{"compound": "BiNiTi", "space_group": "F4̄3m", "method": "r2SCAN+rVV10", "net spin moment [μB per atom]": 0.0}
{"compound": "BaZnOSe", "space_group": "P63mc", "method": "DFT (r2SCAN)", "net spin moment [μB per atom]": 0.0}
{"compound": "PtNaAs", "space_group": "I4₁md", "method": "DFT (r2SCAN)", "net spin moment [μB per atom]": 0.0}
{"compound": "ScTlTe₂", "space_group": "P3̄m1", "method": "r2SCAN+rVV10", "net spin moment [μB per atom]": 0.0}
{"compound": "AlNi₃Pu₂", "space_group": "R3̄m", "method": "DFT (r2SCAN)", "net spin moment [μB per atom]": 0.0}
{"compound": "Sr4Zn2SiSb3", "space_group": "Cm", "method": "DFT (PBEsol)", "net spin moment [μB per atom]": 0.0}
{"compound": "NaAgBr2", "space_group": "R-3m", "method": "r2SCAN+rVV10", "net spin moment [μB per atom]": 0.0}
{"compound": "Hf₄NS", "space_group": "P6₃/mmc", "method": "DFT (r2SCAN)", "net spin moment [μB per atom]": 0.0}
{"compound": "cubic YOF", "space_group": "F4̄3m", "method": "DFT (r2SCAN)", "net spin moment [μB per atom]": 0.0}
{"compound": "AlCu₃", "space_group": "Pmmn", "method": "DFT (r2SCAN)", "net spin moment [μB per atom]": 0.0}
{"compound": "YTeI", "space_group": "Pmmn", "method": "rev-vdW-DF2", "net spin moment [μB per atom]": 0.0}
{"compound": "PdPtSb2", "space_group": "P-3m1", "method": "DFT (r2SCAN)", "net spin moment [μB per atom]": 0.0}
{"compound": "α-TiNBr", "space_group": "Pmmn", "method": "r2SCAN+D4", "net spin moment [μB per atom]": 0.0}
{"compound": "MgLa₂Te₄", "space_group": "Fd3̄m", "method": "DFT (r2SCAN)", "net spin moment [μB per atom]": 0.0}
{"compound": "Rh₁₁La₃Ba₃", "space_group": "P3m1", "method": "DFT (PBE)", "net spin moment [μB per atom]": 0.0}
{"compound": "SnNaF₃", "space_group": "R3̄", "method": "r2SCAN+rVV10", "net spin moment [μB per atom]": 0.0}
{"compound": "AgMgSrNa", "space_group": "P4/nmm", "method": "DFT (r2SCAN)", "net spin moment [μB per atom]": 0.0}
{"compound": "MgCaSi", "space_group": "P4/nmm", "method": "DFT (r2SCAN)", "net spin moment [μB per atom]": 0.0}
{"compound": "Mg2ScSbO6", "space_group": "R3", "method": "DFT-LDA", "net spin moment [μB per atom]": 0.0}
{"compound": "CdHfO3", "space_group": "R3c", "method": "DFT (r2SCAN)", "net spin moment [μB per atom]": 0.0}
{"compound": "CdCsPO₄", "space_group": "P31c", "method": "r2SCAN+rVV10", "net spin moment [μB per atom]": 0.0}
{"compound": "Ti₂Tl₂O₇", "space_group": "Fd3̄m", "method": "DFT (r2SCAN)", "net spin moment [μB per atom]": 0.0}
{"compound": "Pb₃Sr₂CsF₁₁", "space_group": "Cm", "method": "DFT (r2SCAN)", "net spin moment [μB per atom]": 0.0}
{"compound": "MgCa₂H₂O₂", "space_group": "I4/mmm", "method": "r2SCAN+rVV10", "net spin moment [μB per atom]": 0.0}